We ran B3LYP-D4/C-PCM with 12 explicit outer waters on aqueous [Ga(C3H7NO2)(OH)(H2O)4]²⁺ (octahedral, singlet, ligand bound by 1 carboxyl O, protonated at amine N; ligand, in any protonation state: β-alaninate) and found that its d$_{av}$(Ga–O_carboxyl) is 2.027 Å, its mean bond length ⟨Ga–OH⟩ is 1.908 Å, its mean gallium–oxygen distance for inner-sphere water ligands is 2.031 Å, its number of hydrogen bonds accepted from the solute by outer-shell water molecules is 10 and its number of solute–outer water hydrogen bonds with the solute as acceptor is 4.
We ran B3LYP-D4/C-PCM with 12 explicit outer waters on [Ga(C$_{3}$H$_{2}$O$_{4}$)$_{2}$(H$_{2}$O)$_{2}$]⁻ in aqueous solution (octahedral, singlet, ligand bound by 4 carboxyl O; ligand, in any protonation state: malonate) and found that its d$_{av}$(Ga–O_carboxyl) is 1.972 Å, its mean gallium–oxygen distance for inner-sphere water ligands is 2.009 Å, its number of hydrogen bonds accepted from the solute by outer-shell water molecules is 4 and its number of solute–outer water hydrogen bonds with the solute as acceptor is 8.
We ran B3LYP-D4/C-PCM with 12 explicit outer waters on Ga(C$_{4}$H$_{5}$O$_{6}$)(H$_{2}$O)$_{5}$²⁺ (aq) (octahedral, singlet, ligand bound by 1 carboxyl O, protonated at alcohol O ×2 and carboxyl O; ligand, in any protonation state: L-tartrate) and found that its d$_{av}$(Ga–O_carboxyl) is 1.982 Å, its mean gallium–oxygen distance for inner-sphere water ligands is 2.001 Å, its number of hydrogen bonds accepted from the solute by outer-shell water molecules is 10 and its number of solute–outer water hydrogen bonds with the solute as acceptor is 2.
When aqueous [Ga(C4H5NO4)(H2O)3]⁺ (octahedral, singlet, ligand bound by 1 amine N and 2 carboxyl O; ligand, in any protonation state: iminodiacetate) is calculated with B3LYP-D4/C-PCM with 12 explicit outer waters, the d$_{av}$(Ga–O_carboxyl) is 1.984 Å, the average bond distance between Ga and the amine N of the ligand is 2.087 Å, the mean gallium–oxygen distance for inner-sphere water ligands is 1.999 Å, the number of hydrogen bonds accepted from the solute by outer-shell water molecules is 7 and the number of solute–outer water hydrogen bonds with the solute as acceptor is 3.